Computed values

| compound | symmetry | case | theory | remark | result |
|---|---|---|---|---|---|
| PdCa2O4 | Cmmm | - | B3LYP+SOC | - | calculated electronic band gap 3.1 eV |
| InAg8Au2Sb | C2/m | - | MACE-MPA-0 (machine-learned potential) | - | mean atomic volume 19 Å^3/atom |
| Ga3In3As4Sb2 | P3m1 | - | PBEsol | - | mean atomic volume 27 Å^3/atom |
| Bi2Sr2O7 | Imma | +1% (010) biaxial strain, out-of-plane dimension fixed | r2SCAN | - | lowest zone-centre optic mode frequency (negative when imaginary) 52.11 cm⁻¹ |
| TiHfMg2O6 | R3 | - | mTASK | doubtful | conduction-band effective mass 3.14 m0 |
| Sn2Pb2Se2TeS | Cm | +1.6% uniaxial strain parallel to [010] | PET-OMAD-S (machine-learned potential) | without LO-TO splitting | highest-frequency Γ mode without LO–TO splitting 165 cm⁻¹ |
| Ru2YP2 | I4/mmm | - | r2SCAN | - | bulk resistivity at room temperature 21 μΩ·cm |
| RhIr2Al3 | P4/mmm | - | HSE06 | doubtful: it includes the strain energy of another functional's geometry | E_form -1.2 eV atom⁻¹ |
| zincblende Si0.5Ge0.5 | - | at 1.5 GPa | r2SCAN | - | mean atomic volume 21 Å^3/atom |
| Sn2Cu | Pnnm | - | r2SCAN | without LO-TO splitting | highest-frequency Γ mode without LO–TO splitting 211 cm⁻¹ |
| Rh2LaAsP | I4mm | - | PBEsol | - | electronic density of states near the Fermi level (within about 0.2 eV) 0.731 states/eV per atom; Hill-averaged shear modulus GH 44.00 GPa; E_Hill 116.8 GPa; elastic stiffness constant C11 230.8 GPa; elastic stiffness constant C12 89.57 GPa; elastic stiffness constant C13 94.28 GPa |
| ordered Sn0.6Si0.4 | R-3m | - | optB88-vdW | - | mean atomic volume 30 Å^3/atom |
| GeAsSe | Pnna | (001) biaxial strain, ε = +3% | r²SCAN+D3(BJ) | without LO-TO splitting | highest-frequency Γ mode without LO–TO splitting 311 cm⁻¹ |
| SnPbSSe | R-3m | - | PBEsol | - | calculated electronic band gap 0.0 eV |
| Sr4As2HBr | R-3m | - | r2SCAN | without LO-TO splitting | highest-frequency Γ mode without LO–TO splitting 640 cm⁻¹ |
| Li3Zn | Pm-3m | - | rMS-RPBEl | - | E_form -0.1 eV atom⁻¹ |